Calculated properties

Task: estimate the hybrid DFT (HSE06) result for O substituting for S (site 3 of 3) in AgCd2GaS4 (Pmn21) (1 in 16) (remark: doubtful: the result may have an error that comes from the set-up or the analysis).
Answer: mean dopant-site bond length (CN = 4) 2.408 Å

Q: What does BEEF-vdW give for the Sr₂NiCu (11-20) surface (R3m, rhombohedral) (4.2 Å film)?
A: The work function Φ is 3.04 eV.

Q: What does MGGAC give for Cs₂SeF₄Cl₂ (I4/m, tetragonal)?
A: The calculated energy gap is 3.36 eV.

Q: What does DFT (r2SCAN) give for Cl on the Se site in Cu₂CdSiS₂Se₂ (Fmm2, orthorhombic) (1 in 8)?
A: The substitutional energy is 1.25 eV.

Q: What does HISS give for the MgW₄Ir₅ (110) surface (P4/mmm, tetragonal) (5.9 Å film) (remark: doubtful: it includes the strain energy of another functional's geometry)?
A: The surface energy is 3.64 J/m².

Q: What does hybrid DFT (HSE06) give for Cs₂TlSb (Imm2, orthorhombic)?
A: The calculated energy gap is 0.49 eV.

Task: estimate the HSE06+D3(BJ) result for a sheet of AgC4N3 (Ima2) (2 layers).
Answer: effective mass of electrons 1.37 m₀

Q: What does DFT (PBEsol) give for the SrScSn (100) surface (P4/nmm, tetragonal) (11.9 Å film)?
A: The D(E) averaged from about 0.2 eV below to about 0.2 eV above E_F is 1.407 states/eV per atom.

Q: What does DFT (LDA) give for a slab cut parallel to the (001) plane of manganese disilicide (MnSi₂) (about 15 Å thick, with Ge for the outermost Si)?
A: The D(E) averaged from about 0.2 eV below to about 0.2 eV above E_F is 0.619 states/eV per atom, the spin polarisation in the vicinity of the Fermi level is 35.35 % and the highest spin moment of any atom is 0.698 μ_B.

Q: What does hybrid DFT (HSE06) give for the Ca₂Pd₂Ga (100) surface (C2/c, monoclinic) (19.1 Å film) (remark: doubtful: it includes the strain energy of another functional's geometry)?
A: The surface energy is 0.89 J/m².

Task: estimate the hybrid DFT (HSE06) result for TiCoSi (P-62m) (remark: doubtful: it includes the strain energy of another functional's geometry).
Answer: formation energy per atom -0.64 eV/atom

Task: estimate the DFT (PBEsol) result for the La₃Rh₂In₃ (10-10) surface (P-62m, hexagonal) (13.2 Å film).
Answer: surface energy 1.08 J/m²